tetragonal CrTbSi in P4/nmm, (001) facet by r2SCAN → surface energy per unit area 0.8 J m-2
monoclinic Lu<sub>8</sub>O<sub>11</sub> in Cc, (21-1) facet by r2SCAN (remark: may be polar) → surface energy per unit area 1.1 J m-2